{"formula": "Co(0001), with a full layer of H in fcc hollows versus methylated amorphous SiO2 (a model of SiOCH), with 2.8 Si-CH3 and 1.4 OH per nm²", "case": "initial uptake of bis(ethylcyclopentadienyl)ruthenium with no inhibitor, precursor at 10 Pa", "xc": "transition-state theory on r²SCAN+rVV10 (no better than guessing on published processes)", "remark": "this method missed its lab check on sticking probabilities; first steps on ideal surfaces, not a film's selectivity; one patch of a glass that a learned potential made; the slab may have a lower form; this approach missed its lab check on selectivity; uptake on H-covered Co may be too high; uptake on SiOCH may be too high", "base-10 logarithm of the uptake rate on H-precovered Co divided by that on SiOCH at 250 °C": 4.5, "base-10 logarithm of the uptake rate on H-precovered Co divided by that on SiOCH at 350 °C": 3.0}